First-principles data

[DFT (r2SCAN)] zeta′-Ag2Ga, (11-21) surface plane: surface energy = 0.80 J/m2